First-principles data

According to PBE+U, monoclinic As2MnO7Pd (space group C2/c, monoclinic) has a magnetic moment of 0.00 μ_B/atom.

At the PBE level, tetragonal Bi2FeMnO6 (space group P4/mmm, tetragonal) (under 8 GPa pressure) shows a magnetic moment of 0.62 μ_B/atom.